Computed values

When an atomically thin sheet of TaMoSe$_3$Te (Cm, #8) (1 layer) is calculated with r2SCAN+D3(BJ), the enthalpy of formation is -0.6 eV atom⁻¹.